formula & symmetry & case & theory & remark & result & measured \\
\hline
orthorhombic-I ZrO2 & Pbca & at 300 K & r2SCAN & - & κ$_L$ 11 W/(m·K); isotopically pure lattice thermal conductivity 11 W/(m·K); phonon thermal conductivity for a grain size of 100 nm 7.0 W/(m·K); thermal diffusivity of the lattice 3.9 mm²/s; volumetric specific heat at constant volume 2.77 MJ/(m³ K); anharmonic linewidth/frequency (heat-capacity-weighted, %) 1.7 & ZrO2 (phase not stated): thermal conductivity 1.97 W/(m K) \\
cobalt aluminum chromium sulfide (CoAl$_2$Cr$_3$S$_8$) & R3m & at 300 K & r2SCAN & - & κ$_L$ along a 14 W/(m·K); lattice thermal conductivity along the b axis 14 W/(m·K); κ$_L$,c 11 W/(m·K) & - \\
CoO2 & C2/m & at 600 K & r2SCAN+U+rVV10 & - & κ$_L$ along a 97 W/(m·K); lattice thermal conductivity along the b axis 82 W/(m·K); κ$_L$,c 35 W/(m·K) & - \\
TbBi$_2$O$_4$Cl & P4/mmm & at 600 K & r2SCAN & - & κ$_L$ along a 4.6 W/(m·K); lattice thermal conductivity along the b axis 4.6 W/(m·K); κ$_L$,c 0.69 W/(m·K) & - \\
CaLaAlO4 & I4mm & at 600 K & r2SCAN & - & κ$_L$ 3.7 W/(m·K); isotopically pure lattice thermal conductivity 3.7 W/(m·K); phonon thermal conductivity for a grain size of 100 nm 3.2 W/(m·K); thermal diffusivity of the lattice 1.2 mm²/s; volumetric specific heat at constant volume 3.19 MJ/(m³ K); anharmonic linewidth/frequency (heat-capacity-weighted, %) 7.3 & - \\
cerium silver germanide (CeAgGe) & P6$_3$mc & at 600 K & r2SCAN & - & κ$_L$ 1.4 W/(m·K); isotopically pure lattice thermal conductivity 1.4 W/(m·K); phonon thermal conductivity for a grain size of 100 nm 1.1 W/(m·K); thermal diffusivity of the lattice 0.79 mm²/s; volumetric specific heat at constant volume 1.78 MJ/(m³ K); anharmonic linewidth/frequency (heat-capacity-weighted, %) 3.9 & - \\
bismuth aluminum iridium oxide (BiAlIrO$_6$) & P$\bar{3}$1c & at 300 K & r2SCAN & - & κ$_L$ along a 4.8 W/(m·K); lattice thermal conductivity along the b axis 4.8 W/(m·K); κ$_L$,c 4.0 W/(m·K) & - \\
ZnScAlO4 & Imma & at 300 K & r2SCAN & - & κ$_L$ along a 15 W/(m·K); lattice thermal conductivity along the b axis 15 W/(m·K); κ$_L$,c 15 W/(m·K) & - \\
gold gallium sulfide (AuGaS$_2$) & Cc & at 600 K & r2SCAN & - & κ$_L$ along a 1.7 W/(m·K); lattice thermal conductivity along the b axis 0.87 W/(m·K); κ$_L$,c 0.97 W/(m·K) & - \\
silver palladium oxide (Ag$_2$PdO$_2$) & Immm & at 300 K & r2SCAN & - & κ$_L$ 4.7 W/(m·K); isotopically pure lattice thermal conductivity 4.8 W/(m·K); phonon thermal conductivity for a grain size of 100 nm 4.4 W/(m·K); thermal diffusivity of the lattice 1.8 mm²/s; volumetric specific heat at constant volume 2.67 MJ/(m³ K); anharmonic linewidth/frequency (heat-capacity-weighted, %) 5.9 & - \\
chalcopyrite NaPN$_2$ & I$\bar{4}$2d & at 300 K & r2SCAN & - & κ$_L$ along a 18 W/(m·K); lattice thermal conductivity along the b axis 18 W/(m·K); κ$_L$,c 17 W/(m·K) & - \\
AlB12C2 & Cm & at 600 K & r2SCAN & - & κ$_L$ along a 16 W/(m·K); lattice thermal conductivity along the b axis 18 W/(m·K); κ$_L$,c 16 W/(m·K) & - \\
indium sulfide (InS) & C2/m & at 600 K & r2SCAN+rVV10 & - & κ$_L$ along a 3.8 W/(m·K); lattice thermal conductivity along the b axis 2.9 W/(m·K); κ$_L$,c 1.2 W/(m·K) & - \\
HoOF & R$\bar{3}$m & at 600 K & r2SCAN & - & κ$_L$ along a 3.8 W/(m·K); lattice thermal conductivity along the b axis 3.8 W/(m·K); κ$_L$,c 2.6 W/(m·K) & - \\
sodium beryllium antimonide (NaBeSb) & P6$_3$/mmc & at 600 K & r2SCAN & - & κ$_L$ along a 3.9 W/(m·K); lattice thermal conductivity along the b axis 3.9 W/(m·K); κ$_L$,c 0.64 W/(m·K) & - \\
cesium lutetium cadmium telluride (CsLuCdTe$_3$) & Cmcm & at 300 K & r2SCAN+rVV10 & - & κ$_L$ 1.1 W/(m·K); isotopically pure lattice thermal conductivity 1.1 W/(m·K); phonon thermal conductivity for a grain size of 100 nm 0.88 W/(m·K); thermal diffusivity of the lattice 0.98 mm²/s; volumetric specific heat at constant volume 1.13 MJ/(m³ K); anharmonic linewidth/frequency (heat-capacity-weighted, %) 2.0 & - \\
Bi$_2$W$_3$O$_{10}$(TeO$_3$)$_2$ & C2/c & at 600 K & r2SCAN & - & κ$_L$ along a 1.1 W/(m·K); lattice thermal conductivity along the b axis 1.1 W/(m·K); κ$_L$,c 0.97 W/(m·K) & - \\
magnesium indium tantalum oxide (Mg$_2$InTaO$_6$) & R3 & at 600 K & r2SCAN & - & κ$_L$ along a 4.0 W/(m·K); lattice thermal conductivity along the b axis 4.0 W/(m·K); κ$_L$,c 4.2 W/(m·K) & - \\
zinc molybdenum nitride (ZnMoN$_2$) & P6$_3$mc & at 600 K & r2SCAN & - & κ$_L$ 9.7 W/(m·K); isotopically pure lattice thermal conductivity 10 W/(m·K); phonon thermal conductivity for a grain size of 100 nm 8.0 W/(m·K); thermal diffusivity of the lattice 2.7 mm²/s; volumetric specific heat at constant volume 3.59 MJ/(m³ K); anharmonic linewidth/frequency (heat-capacity-weighted, %) 2.7 & - \\
defect chalcopyrite CdAl2S4 & I-4 & at 300 K & r2SCAN & - & κ$_L$ 6.8 W/(m·K); isotopically pure lattice thermal conductivity 6.9 W/(m·K); phonon thermal conductivity for a grain size of 100 nm 3.0 W/(m·K); thermal diffusivity of the lattice 4.3 mm²/s; volumetric specific heat at constant volume 1.57 MJ/(m³ K); anharmonic linewidth/frequency (heat-capacity-weighted, %) 1.1 & - \\
Ba$_2$Gd(CO$_3$)$_2$F$_3$ & Pbcn & at 300 K & r2SCAN & - & κ$_L$ 1.6 W/(m·K); isotopically pure lattice thermal conductivity 1.6 W/(m·K); phonon thermal conductivity for a grain size of 100 nm 1.3 W/(m·K); thermal diffusivity of the lattice 0.73 mm²/s; volumetric specific heat at constant volume 2.13 MJ/(m³ K); anharmonic linewidth/frequency (heat-capacity-weighted, %) 3.1 & - \\
rhombohedral BaTiO$_3$ & - & at 600 K & r2SCAN & - & κ$_L$ 3.7 W/(m·K); isotopically pure lattice thermal conductivity 3.7 W/(m·K); phonon thermal conductivity for a grain size of 100 nm 3.1 W/(m·K); thermal diffusivity of the lattice 1.2 mm²/s; volumetric specific heat at constant volume 2.99 MJ/(m³ K); anharmonic linewidth/frequency (heat-capacity-weighted, %) 5.8 & - \\
strontium aluminum phosphide (Sr$_3$Al$_2$P$_4$) & Pnnm & at 600 K & r2SCAN+rVV10 & - & κ$_L$ along a 1.6 W/(m·K); lattice thermal conductivity along the b axis 1.6 W/(m·K); κ$_L$,c 3.5 W/(m·K) & - \\
Cu3MgScSe4 & P-43m & at 300 K & r2SCAN & - & κ$_L$ 2.3 W/(m·K); isotopically pure lattice thermal conductivity 2.3 W/(m·K); phonon thermal conductivity for a grain size of 100 nm 1.3 W/(m·K); thermal diffusivity of the lattice 1.3 mm²/s; volumetric specific heat at constant volume 1.79 MJ/(m³ K); anharmonic linewidth/frequency (heat-capacity-weighted, %) 3.8 & - \\
CaCrO(AsO$_4$) & C2/c & at 300 K & r2SCAN+U & - & κ$_L$ 4.6 W/(m·K); isotopically pure lattice thermal conductivity 4.6 W/(m·K); phonon thermal conductivity for a grain size of 100 nm 3.6 W/(m·K); thermal diffusivity of the lattice 1.8 mm²/s; volumetric specific heat at constant volume 2.55 MJ/(m³ K); anharmonic linewidth/frequency (heat-capacity-weighted, %) 2.4 & - \\
hcp Co & P6$_3$/mmc & at 600 K & r2SCAN & metallic, and in good metals electrons carry most of the heat; the lattice part leaves out scattering by electrons, so may be too high & κ$_L$ 9.0 W/(m·K); isotopically pure lattice thermal conductivity 9.0 W/(m·K); phonon thermal conductivity for a grain size of 100 nm 8.0 W/(m·K); thermal diffusivity of the lattice 2.3 mm²/s; volumetric specific heat at constant volume 3.82 MJ/(m³ K); anharmonic linewidth/frequency (heat-capacity-weighted, %) 3.0 & - \\
strontium platinum ruthenium oxide (SrPtRuO$_6$) & P312 & at 600 K & r2SCAN & metallic, and in good metals electrons carry most of the heat; the lattice part leaves out scattering by electrons, so may be too high & κ$_L$ 2.8 W/(m·K); isotopically pure lattice thermal conductivity 2.8 W/(m·K); phonon thermal conductivity for a grain size of 100 nm 2.4 W/(m·K); thermal diffusivity of the lattice 1.0 mm²/s; volumetric specific heat at constant volume 2.77 MJ/(m³ K); anharmonic linewidth/frequency (heat-capacity-weighted, %) 3.7 & - \\
LiBa$_2$B$_5$O$_{10}$ & P2$_1$/m & at 600 K & r2SCAN & - & κ$_L$ along a 2.0 W/(m·K); lattice thermal conductivity along the b axis 0.93 W/(m·K); κ$_L$,c 1.1 W/(m·K) & - \\
ScNbSi$_2$O$_8$ & I$\bar{4}$m2 & at 600 K & r2SCAN & - & κ$_L$ 7.7 W/(m·K); isotopically pure lattice thermal conductivity 7.7 W/(m·K); phonon thermal conductivity for a grain size of 100 nm 6.1 W/(m·K); thermal diffusivity of the lattice 2.2 mm²/s; volumetric specific heat at constant volume 3.49 MJ/(m³ K); anharmonic linewidth/frequency (heat-capacity-weighted, %) 2.2 & - \\
Cu2InGaS4 & I-4 & at 300 K & r2SCAN & - & κ$_L$ along a 8.0 W/(m·K); lattice thermal conductivity along the b axis 8.0 W/(m·K); κ$_L$,c 7.4 W/(m·K) & - \\
KLi$_3$B$_4$O$_8$ & R$\bar{3}$ & at 600 K & r2SCAN & - & κ$_L$ 1.5 W/(m·K); isotopically pure lattice thermal conductivity 1.5 W/(m·K); phonon thermal conductivity for a grain size of 100 nm 1.4 W/(m·K); thermal diffusivity of the lattice 0.44 mm²/s; volumetric specific heat at constant volume 3.41 MJ/(m³ K); anharmonic linewidth/frequency (heat-capacity-weighted, %) 6.8 & - \\
strontium calcium germanide (SrCa$_3$Ge$_2$) & Pmc2$_1$ & at 600 K & r2SCAN & - & κ$_L$ 0.77 W/(m·K); isotopically pure lattice thermal conductivity 0.77 W/(m·K); phonon thermal conductivity for a grain size of 100 nm 0.70 W/(m·K); thermal diffusivity of the lattice 0.55 mm²/s; volumetric specific heat at constant volume 1.40 MJ/(m³ K); anharmonic linewidth/frequency (heat-capacity-weighted, %) 4.6 & - \\